At the optB88-vdW level, a (010) slab of SnCuNb (Pnma, no. 62) (t_film = 7.8 Å) shows a work function φ of 4.09 eV.
According to r2SCAN, the (11-20) surface of FeCo3 (R-3m) (6.2 Å film) has a work function φ of 4.26 eV.